* rhombohedral PbCrF6 (R-3): SevenNet-0 (machine-learned potential) (remark: doubtful: it relaxed to a cell whose proportions differ from the given one's by over 8%) elastic stiffness coefficient c44 17.68 GPa, isotropic Poisson ratio (VRH) -0.003, v_L (polycrystal) 2.294 km s⁻¹, polycrystalline transverse sound velocity 1.625 km s⁻¹, Θ_D (elastic) 200.2 K
* tetragonal TaAg2In (P4mm): PET-OMAD-S (machine-learned potential) elastic stiffness coefficient c44 57.29 GPa, isotropic Poisson ratio (VRH) 0.339, v_L (polycrystal) 3.872 km s⁻¹, polycrystalline transverse sound velocity 1.911 km s⁻¹, Θ_D (elastic) 244.8 K